With PBEsol, we obtain for HfO2: polar orthorhombic HfO2 with 1 C and 1 Zr added, and 1 Hf and 2 O removed, in charge state +2, structure 357bd7 an E − E_start of -0.40 eV.
Calculations on Si: silicon with 3 Si and 1 H added, in charge state +1, structure de2d00 with PBEsol yield an E − E_start of 1.59 eV.
With PBEsol, we obtain for Ge: germanium with 1 F and 1 Ge added, in charge state +1, structure 7a786d an E − E_start of -0.34 eV.
With PBEsol, we obtain for GaN: GaN with 1 C, 1 Mg and 1 H added, and 2 Ga removed, in charge state +1, structure b24414 an E − E_start of -1.33 eV.
With PBEsol, we obtain for SiO2: α-quartz with 1 F, 1 N and 3 H added, in charge state −1, structure 7db848 an E − E_start of 0.06 eV.